* Zn6PdZr2 in P-3m1: r²SCAN imaginary dielectric function ε2 (interband only) at 3 eV 11, imaginary dielectric function ε2 (interband only) at 5 eV 10
* SnAlRu2 in P4/mmm: r²SCAN imaginary dielectric function ε2 (interband only) at 0.5 eV 12, imaginary dielectric function ε2 (interband only) at 0.75 eV 4.1, imaginary dielectric function ε2 (interband only) at 1 eV 2.3, imaginary dielectric function ε2 (interband only) at 1.25 eV 2.1, imaginary dielectric function ε2 (interband only) at 1.5 eV 3.6, imaginary dielectric function ε2 (interband only) at 2 eV 11
* RuTa5 in C2/m: r²SCAN imaginary dielectric function ε2 (interband only) at 3 eV 18, imaginary dielectric function ε2 (interband only) at 5 eV 13
* Ag2Y3Ca in Pmc21: r²SCAN imaginary dielectric function ε2 (interband only) at 0.5 eV 62, imaginary dielectric function ε2 (interband only) at 0.75 eV 41, imaginary dielectric function ε2 (interband only) at 1 eV 27, imaginary dielectric function ε2 (interband only) at 1.25 eV 22, imaginary dielectric function ε2 (interband only) at 1.5 eV 20, imaginary dielectric function ε2 (interband only) at 2 eV 13